Simulation summary

Task: estimate the DD-r2SCANH result for C5H8O3S2 [P2_1/c].
Answer: calculated smallest valence-to-conduction band gap at the same k-point 6.147 eV

Q: What does hybrid DFT (HSE06) give for PbSn2MgTe4 [P2/m] (in the MgSn2CdTe4 lattice) (remark: doubtful: the gap is so narrow that the bands may be crossed or inverted)?
A: The calculated smallest valence-to-conduction band gap at the same k-point is 0.496 eV.

Task: estimate the DFT (LDA) result for BeSe [P63/mmc] (at 4 GPa).
Answer: calculated smallest valence-to-conduction band gap at the same k-point 2.490 eV
When BeSe (zincblende, F-43m) at ambient pressure is measured, the smallest direct gap is 5.5 eV (direct gap at zone centre).

Task: estimate the hybrid DFT (HSE06) result for Rb2KCu3P2 [R-3m].
Answer: calculated smallest valence-to-conduction band gap at the same k-point 2.133 eV and median energy of optical excitations 4.693 eV

Q: What does PBE0 give for InCd2LiSe4 [I-42m]?
A: The calculated smallest valence-to-conduction band gap at the same k-point is 2.702 eV.

Q: What does DFT (LDA) give for GaBi3S3Te3 [Pm]?
A: The calculated smallest valence-to-conduction band gap at the same k-point is 0.562 eV.

Q: What does hybrid DFT (HSE06) give for HgZn5SSe5 [R3] (in the Cd5HgSSe5 lattice)?
A: The calculated smallest valence-to-conduction band gap at the same k-point is 1.228 eV.

Q: What does r2SCANh give for GaKBr6 [P1] (-2% [001] uniaxial strain)?
A: The calculated smallest valence-to-conduction band gap at the same k-point is 3.225 eV.

Q: What does rev-vdW-DF2 give for WMo3S6Se2 [Imm2]?
A: The calculated smallest valence-to-conduction band gap at the same k-point is 1.135 eV.

Task: estimate the sX-LDA result for HfZr2S3Se3 [R3] (-1.5% uniaxial strain along [11-20]).
Answer: calculated smallest valence-to-conduction band gap at the same k-point 1.683 eV

Task: estimate the HSE06+D3 result for CdI2-type SiS2.
Answer: calculated smallest valence-to-conduction band gap at the same k-point 2.913 eV

Q: What does DFT (r2SCAN) give for Tl2Te [P-3m1]?
A: The calculated smallest valence-to-conduction band gap at the same k-point is 0.970 eV.

Q: What does HSE06+D3(BJ) give for C9H5N [P-1]?
A: The calculated smallest valence-to-conduction band gap at the same k-point is 3.905 eV.

Q: What does DFT (LDA) give for InTlBr6 [R-3]?
A: The calculated smallest valence-to-conduction band gap at the same k-point is 0.513 eV.

Q: What does HSE06+D3 give for Al3Ga5Se7S [P3m1] (P = 1.5 GPa)?
A: The calculated smallest valence-to-conduction band gap at the same k-point is 1.833 eV and the hole effective mass (harmonic mean over directions) is 0.485 m0.

Task: estimate the DFT-PBEsol result for CaSrNaKBr6 [R3].
Answer: calculated smallest valence-to-conduction band gap at the same k-point 4.469 eV